[r²SCAN+rVV10] Rh(001) on YVO4(100) (zircon structure): interface spacing = 1.57 Å
[r²SCAN+rVV10] tungsten(110) deposited on zirconium silicate (101): interface spacing = 2.16 Å
[r²SCAN+rVV10] cobalt(0001) deposited on yttrium oxide (110): interface spacing = 2.03 Å
[r²SCAN+rVV10] In(101) on MgO(001) (rock salt structure): interface spacing = 3.01 Å
[r²SCAN+rVV10] tantalum(110) deposited on lithium tantalate (10−10): interface spacing = 1.29 Å
[r²SCAN+rVV10] Zr(0001) on BaO-ended BaZrO3(001) (cubic perovskite structure): interface spacing = 2.55 Å
[r²SCAN+rVV10] zirconium(0001) deposited on Hf-terminated strontium hafnate (010): interface spacing = 1.51 Å
[r²SCAN+rVV10] Ta(110) on ThO2(111) (fluorite structure): interface spacing = 1.81 Å
[r²SCAN+rVV10] Cr(110) on LiTaO3(10−10) (lithium niobate structure): interface spacing = 1.53 Å
[r²SCAN+rVV10] tantalum(110) deposited on sodium tantalate (120): interface spacing = 1.26 Å
[r²SCAN+rVV10] titanium(0001) deposited on magnesium fluoride (101): interface spacing = 1.71 Å
[r²SCAN+rVV10] Rh(001) on SiO2(001) (α-cristobalite structure): interface spacing = 1.52 Å
[r²SCAN+rVV10] chromium(110) deposited on tetragonal zirconia-type zirconia(001): interface spacing = 1.63 Å
[r²SCAN+rVV10] iridium(001) deposited on lithium tantalate (11−20): interface spacing = 1.53 Å
[r²SCAN+rVV10] CuPd(110) on HfO2(210) (polar orthorhombic hafnia structure): interface spacing = 1.77 Å
[r²SCAN+rVV10] nickel(001) deposited on hafnium silicate (100): interface spacing = 1.65 Å
[r²SCAN+rVV10] Cu3Au(111) deposited on tetragonal zirconia-type hafnium oxide (001): interface spacing = 2.15 Å
[r²SCAN+rVV10] vanadium(110) deposited on Zr-terminated calcium zirconate (010): interface spacing = 1.43 Å
[r²SCAN+rVV10] palladium(001) deposited on baddeleyite-type hafnium oxide (001): interface spacing = 1.60 Å
[r²SCAN+rVV10] Y(0001) on LiYF4(112) (scheelite structure): interface spacing = 2.26 Å
[r²SCAN+rVV10] tungsten(110) deposited on calcium tungstate (001): interface spacing = 1.68 Å
[r²SCAN+rVV10] silver(111) deposited on calcium tungstate (112): interface spacing = 1.83 Å
[r²SCAN+rVV10] Rh(001) on Al2O3(01−12) (corundum structure): interface spacing = 1.99 Å
[r²SCAN+rVV10] Ir(111) on SiO2(0001) (quartz structure): interface spacing = 3.31 Å